DFT results

According to DFT (LDA), Al$_4$HfZrC$_5$ (R3m) (at 6 gigapascals) has a DOS within ~0.4 eV of E$_F$ of 0.158 states/eV per atom.